Computed values

Within r²SCAN+D3(BJ)+SOC, Al4CuIr2(10-11) surface in #166 (10.8 Å thick film) is found to have a calculated bandgap of 0.0 eV.
Within DFT-PBEsol, Bi4Hf5 in #87 is found to have a calculated bandgap of 0.0 eV.
AlHg2AgS4 in #40 was studied in hybrid DFT (HSE06), where its calculated bandgap equals 1.3 eV.
FeTi2 in #139 was studied in rev-vdW-DF2, where its calculated bandgap equals 0.0 eV.
Ga5ZnAg6(010) surface in #12 (13.1 Å thick film) was studied in hybrid DFT (HSE06), where its calculated bandgap equals 0.0 eV.
Within HSE12, Rb2Te5 in #12 is found to have a calculated bandgap of 1.2 eV.
CrW(001) surface in #74 (4.3 Å thick film) was studied in DFT (r2SCAN), where its calculated bandgap equals 0.0 eV.
HfV2MoO6 in R3 was studied in hybrid DFT (HSE06) (remark: doubtful), where its calculated bandgap equals 1.0 eV.